First-principles data

1. amorphous InGaZnO₄ quenched at 3 K/ps, Ga atom (bonded to 4 O; 3.87 Å from the defect) at an O vacancy (charge 0; the missing O was bonded to 2 In, 1 Ga and 1 Zn; nearest metals Zn at 1.5 Å, In at 1.9 Å, Ga at 2.1 Å, In at 3.0 Å and Ga at 3.6 Å): DFT-r2SCAN (remark: such values missed their lab check; a learned potential made the glass; includes a lasting rearrangement of the glass) ⁷¹Ga quadrupolar coupling constant C_Q 31.1 MHz, η (EFG) 0.59
2. amorphous SiO2 with 4.1 OH per nm², reaction [C6H14Si]H* + RuO4 → [C6H14Si]ORuO2(OH)* at a full inhibitor layer of butyl(dimethylamino)dimethylsilane (bound by SiMe2(nBu)(NMe2) + H* → SiC6H15* + C2H7N; 2.1 per nm²), less one molecule per cell,, 1.45 nm² cell: rev-vdW-DF2//r2SCAN+rVV10 (remark: not checked against measurements; one patch of a glass that a learned potential made; the slab has a lower form) E_TS relative to the separated reactants 0.66 eV, transition-state energy relative to the adsorbed state 1.05 eV, E(adsorbed products) − E(separated reactants) -0.81 eV
3. gaseous SbCl2(NCO), name: dichloro(isocyanato)antimony: ωB97X-D3(BJ) ZPE 0.431 eV, lowest harmonic vibrational frequency 21 cm-1, highest ν_harm 2321 cm-1
4. copper–strontium neutral-atom pair in isolation, lowest electronic state found, spin-unrestricted: scalar-relativistic r2SCAN difference between the numbers of majority- and minority-spin electrons at 2 Å 1, difference between the numbers of majority- and minority-spin electrons at 2.2 Å 1, difference between the numbers of majority- and minority-spin electrons at 2.4 Å 1
5. oxygen at the asymmetric (10 -6 -4 1)/(8 -6 -2 -9) grain boundary with 70° misorientation in hexagonal close-packed ruthenium, lowest arrangement found, 7.94 solute atoms per nm²: PBEsol + Landauer transport (remark: the same calculation in r2SCAN missed its lab check on pure metals' clean boundaries; the solute changed the boundary's structure) ΔRA relative to the clean boundary 0.164 fΩ m², RA 0.926 fΩ m², R̄ (incident from (10 -6 -4 1) grain) 56.6 %, R̄ (incident from (8 -6 -2 -9) grain) 61.9 %, ballistic Landauer conductance per unit area 0.6397 ×10¹⁵ S/m²
6. amorphous In-Ga-Zn-O (In:Ga:Zn = 5:1:3), In atom (bonded to 5 O at 2.07 to 2.23 Å), defect-free, quenched sample 2: DFT-r2SCAN (remark: such values missed their lab check, which had only other elements; a learned potential made the glass) QCC C_Q for In-115 117 MHz, η (EFG) 0.73
7. amorphous indium-zinc oxide (1:1 In:Zn), Zn atom (neighbours O at 1.97, 2.00 and 2.07 Å; H at 1.65 Å; nearest metal Zn at 2.67 Å; 1.65 Å from the defect) at interstitial H (charge -1; as H on metal; nearest metals Zn at 1.6 Å, In at 1.9 Å, Zn at 2.4 Å, Zn at 2.7 Å and In at 2.8 Å): r2SCAN ΔSCF (remark: not checked against measurements; a learned potential made the glass; usually not the lowest form at this charge; without the cell's charged background, about 0.2 eV higher per unit of positive charge) Zn 2p XPS binding energy shift vs. the mean over Zn atoms in the defect-free film 0.23 eV
8. Si replacing Al at the 180° (21-30) DW in wurtzite-phase AlN, an IDB* with a kink every 2½ cells, whose step moves those kinks, at +2% biaxial strain across the polar axis, charge +1, one defect per 82 Å² of wall: LDA on r2SCAN+rVV10 geometries (remark: not checked against measurements) DW migration barrier, defect-free, same wall area 0.779 eV
9. symmetric [1-10] tilt grain boundary on the (112) plane of C11b MoSi₂ containing Co in place of Si, 1.22 solute atoms per nm²: LDA + Landauer transport (remark: the same calculation in r2SCAN missed its lab check on pure metals' clean boundaries; what a magnetic solute adds depends strongly on the functional; the functionals differ on the solute's moment; may not be converged; sensitive to the cell, as the crystal has few channels; its magnetic state is unsure) spin-up resistance-area product 87.4 fΩ m², specific resistance, ↓ spin channel only 61.0 fΩ m²
10. B1 MgO, Cl substitutional on O, charge +1, no free-carrier scattering, 1e20 defects/cm³: HSE06 (partly with r2SCAN force constants) + T-matrix and Boltzmann transport (remark: the same calculation in r2SCAN missed its lab check on dopants that give free carriers; the defect's scattering is probably a little low) average inverse phonon lifetime due to defects at 2 THz 0.12 ns⁻¹, average inverse phonon lifetime due to defects at 3 THz 0.67 ns⁻¹, average inverse phonon lifetime due to defects at 4 THz 2.7 ns⁻¹, average inverse phonon lifetime due to defects at 6 THz 35 ns⁻¹, average inverse phonon lifetime due to defects at 8 THz 160 ns⁻¹, average inverse phonon lifetime due to defects at 12 THz 190 ns⁻¹
11. N on O's site in amorphous In-Ga-Zn oxide (In:Ga:Zn = 1:2:1), at an O site originally bonded to Ga at 1.84 Å, Ga at 1.93 Å, In at 2.10 Å, Zn at 2.30 Å: DD-PBE0 (remark: a learned potential made the glass; not checked against measurements, and a related check on crystals missed; a single hole may be bound too weakly; one site in one model) donor ionization energy (+1/0) 0.92 eV, E_c − ε(0/−1) 2.10 eV, ε(+1/0) − E_v 2.82 eV, acceptor ionization energy (0/−1) 1.64 eV
12. bare Ir(111) following fluorine adsorption, 23.6 × 10¹⁴ cm⁻² F added, 0.76 nm² cell: r2SCAN+rVV10 (remark: a rebuilt layer, which a real surface needn't reach) mean Bader charge on the unmodified surface, lifted Ir bonded to 6 added F -0.07 e, final mean Bader charge on lifted surface Ir with 6 bonds to added F 2.35 e